Simulation summary

hcp K (0001) surface, film 7.8 angstroms in thickness; PBE+D3(BJ); density of electronic states g(E) within roughly 0.2 eV on either side of the Fermi level: 0.766 states/eV per atom